{"compound": "Mg₃Ru₃Ga₂B", "space_group": "P31m", "method": "r2SCAN+SOC", "density of states within about 0.4 eV of the Fermi level [states/eV per atom]": 0.500}
{"compound": "ScIBr", "space_group": "P2₁/m", "system": "S_{Br}, sublattice concentration 1/8", "method": "r2SCAN+D3(BJ)", "lattice constant a [Å]": 6.725, "lattice constant b [Å]": 3.892, "lattice constant c [Å]": 6.841, "mean distance from the doped site to its 3 nearest neighbours [Å]": 2.479, "change in volume per atom [%]": -0.126}
{"compound": "AuCu₂Zn", "space_group": "P4/mmm", "system": "Ga_{Zn}, sublattice concentration 1/8", "method": "DFT (PBEsol)", "substitution energy [eV]": 0.03}
{"compound": "LiMnCl₃", "space_group": "R3̄", "method": "DFT-LDA", "largest spin moment on one atom [μB]": 4.264}
{"compound": "Cd4Se3Te", "space_group": "Pm", "system": "As substituting for Se (site 3 of 3), 1 in 12", "method": "r2SCAN+D3(BJ)-ATM", "remark": "doubtful: it includes the strain energy of another functional's geometry", "substitution energy [eV]": 2.19}
{"compound": "Au₄Cu", "space_group": "I4/mmm", "system": "V_{Au}[0] (next to 12 Au), 25-atom host supercell, Au-rich regime", "method": "vdW-DF3-opt1", "remark": "doubtful: it includes the strain energy of another functional's geometry", "formation energy [eV]": 0.71}
{"compound": "(0 0 1)-oriented Nb₂Sn surface", "space_group": "I4/mmm", "system": "4.5 Å thick", "method": "HISS", "theoretical band gap [eV]": 0.00}
{"compound": "MgLa₂Pt₃Zn₄", "space_group": "P4̄m2", "system": "Znᵢ[0], supercell size: 30 atoms", "method": "r2SCAN meta-GGA", "largest shift of a host atom [Å]": 0.558}
{"compound": "Ni₂AgIn₂", "system": "film with its surfaces parallel to the (0001) planes, film thickness ~10 Å, plane indexed on the ordered lattice, Bi replacing the outermost In atoms", "method": "HSE06 hybrid DFT", "density of states within about 0.2 eV of the Fermi level [states/eV per atom]": 0.353}
{"compound": "Ti2In5", "space_group": "P4/mbm", "system": "Ag substituting for In (site 1 of 2), 1 in 20", "method": "r2SCAN meta-GGA", "density of states within about 0.4 eV of the Fermi level [states/eV per atom]": 0.677}
{"compound": "(101̄1)-oriented Li₂CeN₂ surface", "space_group": "P3̄m1", "system": "8.0 Å thick", "method": "HSE06 hybrid DFT", "surface energy [J/m²]": 0.73}
{"compound": "ordered Sn₀.₂Ge₀.₈", "space_group": "C2/m", "system": "Sb_{Sn}, sublattice concentration 1/6", "method": "HSE06 hybrid DFT", "density of states within about 0.4 eV of the Fermi level [states/eV per atom]": 0.180}